{"formula": "the reaction COH* → OH* + C* on Co/Si-terminated CoSi(100)", "xc": "rev-vdW-DF2", "r(C···O) of the scissile bond in the transition structure [Å]": 2.11, "absolute value of the transition-state imaginary frequency, frozen slab [cm^-1]": 237, "net Bader charge of the adsorbate at the transition state [e]": -2.01, "zero-point energy contribution to the forward activation barrier [eV]": -0.07}
{"formula": "dissociative ionization of gaseous RuH(CO) by electron impact to give RuH + CO⁺ + 2 e⁻", "xc": "ωB97M-V//ωB97X-D3(BJ)", "remark": "not checked against measurements", "thermochemical reaction threshold ΔE(0 K) [eV]": 16.18}
{"formula": "SiH2 adsorbed on bare α-Al2O3(0001)", "case": "coverage 0.73 per nm², intact", "xc": "RPBE-D3//r2SCAN+rVV10", "remark": "not checked against measurements; at best metastable, as a reacted form is lower in r2SCAN+rVV10", "adsorption energy (negative if bound) [eV]": -2.24}
{"formula": "reaction Al(CH3)2(Cp)* → Al(CH3)(Cp)* + CH3* on Al/Co-terminated CoAl(110)", "xc": "r2SCAN+rVV10//rev-vdW-DF2", "remark": "this method puts whole depositions too far uphill; the slab's lower magnetic state isn't used", "ΔE_rxn (species adsorbed separately) [eV]": -1.51}
{"formula": "BuSH adsorbed on amorphous SiO2 with 4.1 Si-CH3 per nm²", "case": "adsorbed as the whole molecule, 0.69 per square nanometre", "xc": "r2SCAN+rVV10", "remark": "one small patch, and a learned potential made the glass", "surface distortion energy [eV]": 0.02, "adsorbate preparation energy [eV]": 0.04, "interaction term of the adsorption energy, with adsorbate and surface in their deformed geometries [eV]": -0.64, "adsorption energy contribution from nonlocal vdW correlation [eV]": -0.40}
{"formula": "AlCl3 on clean Ru(10-10)", "case": "adsorbed as the whole molecule, 1.09 per square nanometre", "xc": "vdW-DF2", "shortest Al_ads–Ru_surf bond distance [Å]": 2.54}
{"formula": "the 180° domain wall on (31-40) in wurtzite MgTe", "case": "an IDB* with a kink every 3½ cells, whose step moves those kinks, at +3% biaxial strain across the polar axis", "xc": "r2SCAN", "remark": "not checked against measurements", "γDW [mJ/m²]": 54.5, "barrier to domain-wall propagation by one step, whole wall moving together [mJ/m²]": 32.6, "polarization difference across the domain wall [μC/cm²]": 79.7}
{"formula": "FeH(CO)⁻(g) → FeH⁻(g) + CO(g)", "xc": "ωB97M-V//ωB97X-D3(BJ)", "remark": "not checked against measurements; spin-contaminated", "D(0 K) [eV]": 1.27}
{"formula": "otherwise clean Si(001)-2×1, with one Ge atom just under the site", "case": "reaction Cl* + H* → HCl(g) (recombinative desorption) at the two atoms of one dimer (Si-Cl and Si-H), 2.36 nm² cell", "xc": "RPBE//r2SCAN+rVV10", "remark": "not checked against measurements", "reaction energy to the separated products [eV]": 2.32, "ΔE_rxn (adsorbed products, before desorption) [eV]": 2.41, "desorption energy E_des (gaseous product) [eV]": -0.08}
{"formula": "TaGa3", "sg": "I4/mmm", "xc": "r2SCAN + Boltzmann transport with electron-phonon scattering", "remark": "this method missed its lab check", "ρa(295 K), phonon-limited [micro-ohm cm]": 25.6, "electrical resistivity due to phonon scattering at 295 K, current along c [micro-ohm cm]": 30.3, "phonon-limited electrical resistivity at 295 K from the direction-averaged conductivity [micro-ohm cm]": 27.0, "carrier mean free path of the electrons at 295 K, as the ρλ product over the electron-phonon resistivity [nm]": 16.4}
{"formula": "amorphous InGaZnO4 (cooled at 3 K/ps)", "case": "O atom (bonded to 2 In and 1 Ga; to 2 In, 1 Ga and 1 Zn without the defect; 2.92 Å from the defect) at an O vacancy (charge 0; the missing O was bonded to 3 In; nearest metals In at 1.7 Å, In at 2.1 Å, In at 2.4 Å, Ga at 2.9 Å and Ga at 3.5 Å)", "xc": "r2SCAN", "remark": "such values missed their lab check; a learned potential made the glass", "¹⁷O quadrupolar coupling constant C_Q [MHz]": 3.39, "electric field gradient asymmetry parameter": 0.04}
{"formula": "cubic TiBr4", "xc": "r2SCAN+rVV10//rev-vdW-DF2", "remark": "not checked against measurements", "harmonic ΔG of formation from Ti(s) + Br2(g) at 200 °C and 1 bar Br2 [eV/atom]": -1.297, "harmonic ΔG of formation from Ti(s) + Br2(g) at 300 °C and 1 bar Br2 [eV/atom]": -1.242, "harmonic ΔG of formation from Ti(s) + Br2(g) at 400 °C and 1 bar Br2 [eV/atom]": -1.188}
{"formula": "free-standing (100) slab of tetragonal (P42/nmc) HfO2 with 8 cation layers", "case": "top and bottom surfaces each with 3 NH3 added per 37 Å², Miller indices of the 3.6 × 3.6 × 5.2 Å cell", "xc": "r2SCAN on r2SCAN+rVV10 geometries", "remark": "not checked against measurements; some molecules are loosely bound and turn easily; sensitive to the arrangement of H", "absolute electrostatic potential energy difference between the vacuum regions on either side of the slab [eV]": 0.06}
{"formula": "*Ti(N(CH3)2)2Cl2 + *Al(CH3)3 → *Ti(N(CH3)2)2Cl + *Al(CH3)3Cl on γ-TiAl(110) (Al-terminated)", "xc": "rev-vdW-DF2", "remark": "the saddle is only one stage's, and another may be higher; DFT didn't follow the whole path", "r(Ti···Cl) of the scissile bond in the transition structure [Å]": 3.57, "r(Cl···Al) of the newly forming bond in the transition structure [Å]": 2.50, "absolute value of the transition-state imaginary frequency, frozen slab [cm^-1]": 55, "net Bader charge of the adsorbate at the transition state [e]": -1.97, "zero-point energy contribution to the forward activation barrier [eV]": -0.03}
{"formula": "bare W(110) surface", "case": "reaction [C5H14NSi]* + Mo(NMe2)4 → NMe2* + [C5H14NSi]Mo(NMe2)3* (Mo(NMe2)4 = tetrakis(dimethylamido)molybdenum) at a full inhibitor layer of (dimethylamino)trimethylsilane (bound by SiMe3(NMe2) → SiC5H14N* + ½ H2; 2.0 per nm²), supercell area of 1.48 nm²", "xc": "rev-vdW-DF2//r2SCAN+rVV10", "remark": "not checked against measurements", "ETS relative to the separated reactants [eV]": 2.24, "energy barrier with respect to the adsorbed state [eV]": 2.77, "ΔE, separated reactants → adsorbed products [eV]": 0.54}
{"formula": "interstitial C at the asymmetric 35.4° grain boundary (1 -4 1)/(-11 -4 5) (Σ27) in bcc Mo", "case": "site ranked 57 of 67 from the most stable by a learned potential, 0.79 solute atoms per nm²", "xc": "PBEsol", "remark": "not checked against measurements", "impurity segregation energy from the most stable site in the molybdenum bulk (negative if the impurity is bound) [eV]": -0.40}